[r²SCAN + SOC] BiCu2AlSe4 in I-42m, no. 121: r2SCAN gap with the coupling = 0.14 eV
[r²SCAN + SOC] niobium(V) oxide (Nb2O5) in P1, no. 1: r2SCAN gap with the coupling = 2.14 eV; vs experimental value: Nb2O5 (amorphous): band gap = 3.4 eV
[r²SCAN + SOC] Ca2CeZrAs4 in P2/m, no. 10: r2SCAN gap with the coupling = 0.25 eV
[r²SCAN + SOC] NaTl2F3 in Immm: r2SCAN gap with the coupling = 1.93 eV
[r²SCAN + SOC] C8H5ClN2O in P21/c: r2SCAN gap with the coupling = 2.50 eV
[r²SCAN + SOC] RbNa2Ag3Sb2 in R-3m, no. 166: r2SCAN gap with the coupling = 0.64 eV
[r²SCAN + SOC] Rb2Mg2InCl7 in I4/mmm, no. 139: r2SCAN gap with the coupling = 4.49 eV
[r²SCAN + SOC] kukharenkoite-(La) (Ba2La(CO3)3F): r2SCAN gap with the coupling = 4.75 eV